We ran HSE06 on rhombohedral TaSi3CGe3 in R3m and found that its DOS near EF (about ±0.2 eV) is 0.172 states/eV per atom.

We ran vdW-DF2 on hexagonal PdTiP in P-62m and found that its DOS near EF (about ±0.2 eV) is 0.975 states/eV per atom.

When tetragonal WNbCN in I4_1md is calculated with r2SCAN, the DOS near EF (about ±0.2 eV) is 0.463 states/eV per atom.

We ran optB88-vdW on BaAgGa3 in I4mm and found that its DOS near EF (about ±0.2 eV) is 0.438 states/eV per atom.